Relaxed structures from a DFT study of the gas-phase protolysis MoO2(OH)Cl + H2O → MoO2(OH)2 + HCl

They can include metastable forms and fragments. Learned potentials proposed many of the starting structures.

The reactants' complex (1 Cl, 3 H, 1 Mo and 4 O atoms, singlet), relaxed in ωB97X-D3(BJ):
9
pbc="F F F"
Mo 0.437 -0.406 -0.674
Cl 1.288 1.688 -1.096
O -1.344 -0.688 -0.054
H -1.95 -1.16 -0.638
O 1.546 -1.384 0.081
O 0.31 -1.005 -2.222
O 0.149 0.698 1.47
H -0.793 0.615 1.676
H 0.358 1.642 1.458
